DFT results

formula & symmetry & system & functional & result \\
\hline
Al1 Cu1 Mn2 & Pmmm & shear strain of +0.75% between the [010] and [100] directions & LDA & mean density of states in a window of roughly ±0.2 eV centred on E$_F$ 0.941 states/eV per atom; Fermi-surface average of v$_F$ 2.600 10⁵ m/s; spin polarization around the Fermi energy 15.18 %; maximum site-projected spin moment 2.207 μ_B; strain energy E$_s$ 0.301 meV atom⁻¹; shear stress component 1.094 GPa \\
C1 Nb2 Se1 & Imm2 & - & GGA-PBEsol & D(E$_F$) 0.220 states/eV per atom; Fermi-surface average of v$_F$ 3.703 10⁵ m/s \\